compound, case, method, remark, result
densified a-SiO2, "reaction Si-O + H2O → Si-OH + H-O of one molecule with one Si-O bond, at one 1.64 Å bond picked for a low product, with the attacked Si bonded to 4 O, and the leaving O to 2 Si at an angle of 123° to the bond, with the molecule beside it, before it reacts", r2SCAN+rVV10, the glass is a bond-switching model, q_Bader(attacked Si) 3.28 e; atoms-in-molecules (AIM) net charge of the leaving oxygen -1.63 e; Bader charge on the O atom of the molecule -1.38 e; partial charge (Bader) on the transferred H 0.69 e
amorphous SiCN:H dielectric whose H atomic fraction is 39% (represented by Si36N22C28H54), "reaction Si-CH3 + HCl → Si-Cl + CH4 of one molecule with one Si-CH3 bond, product state for one representative 1.86 Å Si–C bond, attacked Si initially coordinated by 2 N and 2 C, leaving C by 3 H and 1 Si at 110°, 110° and 113° to that bond", r2SCAN+rVV10, the glass is a bond-switching model, q_Bader(attacked Si) 2.98 e; Bader charge on the Cl atom of the molecule -0.79 e
organosilicate glass (SiCOH) with two methyl groups to three Si (modelled as Si27C18O45H54), "reaction Si-O + HCl → Si-Cl + H-O of one molecule with one Si-O bond, at one 1.64 Å bond picked for a low product, with the attacked Si bonded to 3 O and 1 C, and the leaving O to 2 Si at an angle of 140° to the bond, before the molecule comes", r2SCAN+rVV10, the glass is a bond-switching model, q_Bader(attacked Si) 3.16 e; atoms-in-molecules (AIM) net charge of the leaving oxygen -1.65 e
Si22C22O33H66 supercell representing low-k OSG (SiCOH) with one terminal methyl per Si, "reaction Si-O + HF → Si-F + H-O of one molecule with one Si-O bond, one 1.64 Å bond screened for a low transition-state energy, first shell of attacked Si: 2 O and 2 C, of leaving O: 2 Si at 137° from the bond, results at the TS geometry", r2SCAN+rVV10, the glass is a bond-switching model; the highest of 2 saddles, q_Bader(attacked Si) 3.02 e; atoms-in-molecules (AIM) net charge of the leaving oxygen -1.57 e; Bader charge on the F atom of the molecule -0.83 e; partial charge (Bader) on the transferred H 0.70 e